Computed values

tetragonal Os2LaSi2 [I4/mmm, No. 139], r²SCAN geometry
functional: LAK + Boltzmann transport with a constant mean free path
remark: the same calculation in r2SCAN missed its lab check; so anisotropic that a polycrystal's value can lie far from the mean
ordinary low-field Hall coefficient R_H for B ∥ a at 295 K (negative for electrons): 3.61 ×10⁻¹⁰ m³/C
initial slope dρ_H/dB of the ordinary Hall resistivity at 295 K for B ∥ c (negative if electron-like): 2.37 ×10⁻¹⁰ m³/C
295 K ordinary Hall coeff. (low field, avg. over directions, − for electrons, + for holes): 3.19 ×10⁻¹⁰ m³/C

orthorhombic NiTaB2 [Pnma, No. 62], r2SCAN-optimized geometry with lattice parameters b < a < c
functional: r2SCAN + Boltzmann transport with a constant mean free path
remark: this method missed its lab check; a component's sign depends on the scattering that is assumed; the bands' parts of the mean Hall coefficient nearly cancel, so unequal scattering could change even its sign; so anisotropic that a polycrystal's value can lie far from the mean
ordinary low-field Hall coefficient R_H for B ∥ a at 295 K (negative for electrons): 1.36 ×10⁻¹⁰ m³/C
low-field ordinary Hall constant at 295 K for a field applied along the b direction (positive if hole-like): 9.75 ×10⁻¹⁰ m³/C
initial slope dρ_H/dB of the ordinary Hall resistivity at 295 K for B ∥ c (negative if electron-like): 0.839 ×10⁻¹⁰ m³/C
295 K ordinary Hall coeff. (low field, avg. over directions, − for electrons, + for holes): 3.98 ×10⁻¹⁰ m³/C

tetragonal Nb5Sb4 [I4/m, No. 87], r²SCAN geometry
functional: PBEsol + Boltzmann transport with a constant mean free path
remark: the same calculation in r2SCAN missed its lab check
ordinary low-field Hall coefficient R_H for B ∥ a at 295 K (negative for electrons): -1.40 ×10⁻¹⁰ m³/C
initial slope dρ_H/dB of the ordinary Hall resistivity at 295 K for B ∥ c (negative if electron-like): -11.2 ×10⁻¹⁰ m³/C
295 K ordinary Hall coeff. (low field, avg. over directions, − for electrons, + for holes): -4.67 ×10⁻¹⁰ m³/C

tetragonal In4K [I4/mmm, No. 139], r²SCAN geometry
functional: r2SCAN + Boltzmann transport with a constant mean free path
remark: this method missed its lab check; the mean Hall coefficient's sign depends on the scattering that is assumed; the bands' parts of the mean Hall coefficient nearly cancel, so unequal scattering could change even its sign; so anisotropic that a polycrystal's value can lie far from the mean
ordinary low-field Hall coefficient R_H for B ∥ a at 295 K (negative for electrons): 1.27 ×10⁻¹⁰ m³/C
initial slope dρ_H/dB of the ordinary Hall resistivity at 295 K for B ∥ c (negative if electron-like): 3.46 ×10⁻¹⁰ m³/C
295 K ordinary Hall coeff. (low field, avg. over directions, − for electrons, + for holes): 2.00 ×10⁻¹⁰ m³/C

cubic ZnRh [Pm-3m, No. 221], r²SCAN geometry
functional: PBEsol + Boltzmann transport with a constant relaxation time
remark: the same calculation in r2SCAN missed its lab check on Hall coefficients for a constant mean free path
ordinary Hall coefficient for ω_cτ ≪ 1 at 295 K (R_H < 0 for electrons): 1.51 ×10⁻¹⁰ m³/C

tetragonal Al2Au2Sr [P4/nmm, No. 129], r²SCAN geometry
functional: LAK + Boltzmann transport with a constant mean free path
remark: the same calculation in r2SCAN missed its lab check; the mean Hall coefficient's sign depends on the scattering that is assumed; so anisotropic that a polycrystal's value can lie far from the mean
ordinary low-field Hall coefficient R_H for B ∥ a at 295 K (negative for electrons): -0.146 ×10⁻¹⁰ m³/C
initial slope dρ_H/dB of the ordinary Hall resistivity at 295 K for B ∥ c (negative if electron-like): 0.965 ×10⁻¹⁰ m³/C
295 K ordinary Hall coeff. (low field, avg. over directions, − for electrons, + for holes): 0.224 ×10⁻¹⁰ m³/C

hexagonal Nb3Te4 [P63/m, No. 176], r²SCAN geometry
functional: r2SCAN+SOC + Boltzmann transport with a constant relaxation time
remark: the same calculation in r2SCAN missed its lab check on Hall coefficients for a constant mean free path; without dispersion, so weakly bound layers or chains may lie too far apart; a component's sign depends on the scattering that is assumed; so anisotropic that a polycrystal's value can lie far from the mean; numerically unsure, as it hardly conducts in one direction
ordinary low-field Hall coefficient R_H for B ∥ a at 295 K (negative for electrons): -5.26 ×10⁻¹⁰ m³/C
initial slope dρ_H/dB of the ordinary Hall resistivity at 295 K for B ∥ c (negative if electron-like): 116 ×10⁻¹⁰ m³/C
295 K ordinary Hall coeff. (low field, avg. over directions, − for electrons, + for holes): 35.3 ×10⁻¹⁰ m³/C

monoclinic GaNiLa [P21/c, No. 14], r2SCAN-optimized geometry with lattice parameters a < b < c
functional: PBEsol + Boltzmann transport with a constant relaxation time
remark: the same calculation in r2SCAN missed its lab check on Hall coefficients for a constant mean free path
295 K ordinary Hall coeff. (low field, avg. over directions, − for electrons, + for holes): -0.323 ×10⁻¹⁰ m³/C

tetragonal In5CoY [P4/mmm, No. 123], r²SCAN geometry
functional: PBEsol + Boltzmann transport with a constant mean free path
remark: the same calculation in r2SCAN missed its lab check
ordinary low-field Hall coefficient R_H for B ∥ a at 295 K (negative for electrons): 2.97 ×10⁻¹⁰ m³/C
initial slope dρ_H/dB of the ordinary Hall resistivity at 295 K for B ∥ c (negative if electron-like): -2.62 ×10⁻¹⁰ m³/C
295 K ordinary Hall coeff. (low field, avg. over directions, − for electrons, + for holes): 1.10 ×10⁻¹⁰ m³/C

hexagonal Ti3AlC2 (titanium aluminum carbide 312) [P63/mmc, No. 194], r²SCAN geometry
functional: PBEsol + Boltzmann transport with a constant mean free path
remark: the same calculation in r2SCAN missed its lab check; so anisotropic that a polycrystal's value can lie far from the mean
ordinary low-field Hall coefficient R_H for B ∥ a at 295 K (negative for electrons): 6.48 ×10⁻¹⁰ m³/C
initial slope dρ_H/dB of the ordinary Hall resistivity at 295 K for B ∥ c (negative if electron-like): 4.15 ×10⁻¹⁰ m³/C
295 K ordinary Hall coeff. (low field, avg. over directions, − for electrons, + for holes): 5.70 ×10⁻¹⁰ m³/C

rock salt tantalum mononitride, r²SCAN geometry
functional: r2SCAN + Boltzmann transport with a constant relaxation time
remark: this method missed its lab check on Hall coefficients for a constant mean free path; the lattice has imaginary phonons at 295 K in one or more functionals
ordinary Hall coefficient for ω_cτ ≪ 1 at 295 K (R_H < 0 for electrons): -0.555 ×10⁻¹⁰ m³/C

monoclinic PtCaSi [P21/c, No. 14], r2SCAN-optimized geometry with lattice parameters b < a < c
functional: PBEsol + Boltzmann transport with a constant relaxation time
remark: the same calculation in r2SCAN missed its lab check on Hall coefficients for a constant mean free path; a component's sign depends on the scattering that is assumed
295 K ordinary Hall coeff. (low field, avg. over directions, − for electrons, + for holes): 6.96 ×10⁻¹⁰ m³/C

Y3Ni7B2 [P63/mmc], r2SCAN structure
functional: HSE06 + Boltzmann transport with a constant mean free path
remark: the same calculation in r2SCAN missed its lab check
ordinary low-field Hall coefficient R_H for B ∥ a at 295 K (negative for electrons): -4.48 ×10⁻¹⁰ m³/C
initial slope dρ_H/dB of the ordinary Hall resistivity at 295 K for B ∥ c (negative if electron-like): -7.91 ×10⁻¹⁰ m³/C
295 K ordinary Hall coeff. (low field, avg. over directions, − for electrons, + for holes): -5.62 ×10⁻¹⁰ m³/C

Nb3Si2 [P4/mbm], r2SCAN structure
functional: r2SCAN+SOC + Boltzmann transport with a constant mean free path
remark: the same calculation in r2SCAN missed its lab check
ordinary low-field Hall coefficient R_H for B ∥ a at 295 K (negative for electrons): -2.31 ×10⁻¹⁰ m³/C
initial slope dρ_H/dB of the ordinary Hall resistivity at 295 K for B ∥ c (negative if electron-like): -4.09 ×10⁻¹⁰ m³/C
295 K ordinary Hall coeff. (low field, avg. over directions, − for electrons, + for holes): -2.91 ×10⁻¹⁰ m³/C

AgBiO3 [R-3], r2SCAN structure
functional: PBEsol + Boltzmann transport with a constant relaxation time
remark: the same calculation in r2SCAN missed its lab check on Hall coefficients for a constant mean free path
ordinary low-field Hall coefficient R_H for B ∥ a at 295 K (negative for electrons): -133 ×10⁻¹⁰ m³/C
initial slope dρ_H/dB of the ordinary Hall resistivity at 295 K for B ∥ c (negative if electron-like): -164 ×10⁻¹⁰ m³/C
295 K ordinary Hall coeff. (low field, avg. over directions, − for electrons, + for holes): -143 ×10⁻¹⁰ m³/C

tetragonal Cu4CsS3 [P4/mmm, No. 123], r²SCAN geometry
functional: PBEsol + Boltzmann transport with a constant relaxation time
remark: the same calculation in r2SCAN missed its lab check on Hall coefficients for a constant mean free path; so anisotropic that a polycrystal's value can lie far from the mean
ordinary low-field Hall coefficient R_H for B ∥ a at 295 K (negative for electrons): 4.25 ×10⁻¹⁰ m³/C
initial slope dρ_H/dB of the ordinary Hall resistivity at 295 K for B ∥ c (negative if electron-like): 5.42 ×10⁻¹⁰ m³/C
295 K ordinary Hall coeff. (low field, avg. over directions, − for electrons, + for holes): 4.64 ×10⁻¹⁰ m³/C

CrB4 [Pnnm], r2SCAN structure, axes c < a < b
functional: PBEsol + Boltzmann transport with a constant mean free path
remark: the same calculation in r2SCAN missed its lab check; so anisotropic that a polycrystal's value can lie far from the mean
ordinary low-field Hall coefficient R_H for B ∥ a at 295 K (negative for electrons): -2.33 ×10⁻¹⁰ m³/C
low-field ordinary Hall constant at 295 K for a field applied along the b direction (positive if hole-like): -16.9 ×10⁻¹⁰ m³/C
initial slope dρ_H/dB of the ordinary Hall resistivity at 295 K for B ∥ c (negative if electron-like): 4.23 ×10⁻¹⁰ m³/C
295 K ordinary Hall coeff. (low field, avg. over directions, − for electrons, + for holes): -5.01 ×10⁻¹⁰ m³/C

HfVSi [P4/nmm]
functional: r2SCAN + Boltzmann transport with electron-phonon scattering
remark: this method missed its lab check on Hall coefficients for a constant mean free path; so anisotropic that a polycrystal's value can lie far from the mean
ordinary low-field Hall coefficient R_H for B ∥ a at 295 K (negative for electrons): 2.91 ×10⁻¹⁰ m³/C
initial slope dρ_H/dB of the ordinary Hall resistivity at 295 K for B ∥ c (negative if electron-like): 1.04 ×10⁻¹⁰ m³/C
295 K ordinary Hall coeff. (low field, avg. over directions, − for electrons, + for holes): 2.28 ×10⁻¹⁰ m³/C
μ_Hall (295 K, e-ph scattering only, from direction-averaged quantities): 15 cm² V⁻¹ s⁻¹

tetragonal Ta3Ca2Na2O10 [I4/mmm, No. 139], r²SCAN geometry
functional: r2SCAN+SOC + Boltzmann transport with a constant mean free path
remark: the same calculation in r2SCAN missed its lab check; the mean Hall coefficient's sign depends on the scattering that is assumed; may not be converged; so anisotropic that a polycrystal's value can lie far from the mean; numerically unsure, as it hardly conducts in one direction
ordinary low-field Hall coefficient R_H for B ∥ a at 295 K (negative for electrons): -47.1 ×10⁻¹⁰ m³/C
initial slope dρ_H/dB of the ordinary Hall resistivity at 295 K for B ∥ c (negative if electron-like): -14.2 ×10⁻¹⁰ m³/C
295 K ordinary Hall coeff. (low field, avg. over directions, − for electrons, + for holes): -36.1 ×10⁻¹⁰ m³/C

YCoGa5 [P4/mmm], r2SCAN structure
functional: HSE06 + Boltzmann transport with a constant relaxation time
remark: the same calculation in r2SCAN missed its lab check on Hall coefficients for a constant mean free path; the mean Hall coefficient's sign depends on the scattering that is assumed
ordinary low-field Hall coefficient R_H for B ∥ a at 295 K (negative for electrons): 0.290 ×10⁻¹⁰ m³/C
initial slope dρ_H/dB of the ordinary Hall resistivity at 295 K for B ∥ c (negative if electron-like): -2.62 ×10⁻¹⁰ m³/C
295 K ordinary Hall coeff. (low field, avg. over directions, − for electrons, + for holes): -0.679 ×10⁻¹⁰ m³/C

LiCu2Si [Fm-3m], r2SCAN structure
functional: PBEsol + Boltzmann transport with a constant relaxation time
remark: the same calculation in r2SCAN missed its lab check on Hall coefficients for a constant mean free path
ordinary Hall coefficient for ω_cτ ≪ 1 at 295 K (R_H < 0 for electrons): 1.33 ×10⁻¹⁰ m³/C

hexagonal Au2La [P6/mmm, No. 191], r²SCAN geometry
functional: PBEsol + Boltzmann transport with a constant relaxation time
remark: the same calculation in r2SCAN missed its lab check on Hall coefficients for a constant mean free path; the lattice has imaginary phonons at 295 K in one or more functionals
ordinary low-field Hall coefficient R_H for B ∥ a at 295 K (negative for electrons): 0.136 ×10⁻¹⁰ m³/C
initial slope dρ_H/dB of the ordinary Hall resistivity at 295 K for B ∥ c (negative if electron-like): 0.478 ×10⁻¹⁰ m³/C
295 K ordinary Hall coeff. (low field, avg. over directions, − for electrons, + for holes): 0.250 ×10⁻¹⁰ m³/C

orthorhombic ZnNi3La3 [Cmcm, No. 63], r2SCAN-optimized geometry with lattice parameters a < b < c
functional: PBEsol + Boltzmann transport with a constant mean free path
remark: the same calculation in r2SCAN missed its lab check; a component's sign depends on the scattering that is assumed
ordinary low-field Hall coefficient R_H for B ∥ a at 295 K (negative for electrons): -4.32 ×10⁻¹⁰ m³/C
low-field ordinary Hall constant at 295 K for a field applied along the b direction (positive if hole-like): 0.393 ×10⁻¹⁰ m³/C
initial slope dρ_H/dB of the ordinary Hall resistivity at 295 K for B ∥ c (negative if electron-like): -2.22 ×10⁻¹⁰ m³/C
295 K ordinary Hall coeff. (low field, avg. over directions, − for electrons, + for holes): -2.05 ×10⁻¹⁰ m³/C

hexagonal Re3N [P-6m2, No. 187], r²SCAN geometry
functional: HSE06 + Boltzmann transport with a constant relaxation time
remark: the same calculation in r2SCAN missed its lab check on Hall coefficients for a constant mean free path
ordinary low-field Hall coefficient R_H for B ∥ a at 295 K (negative for electrons): -0.041 ×10⁻¹⁰ m³/C
initial slope dρ_H/dB of the ordinary Hall resistivity at 295 K for B ∥ c (negative if electron-like): -1.94 ×10⁻¹⁰ m³/C
295 K ordinary Hall coeff. (low field, avg. over directions, − for electrons, + for holes): -0.675 ×10⁻¹⁰ m³/C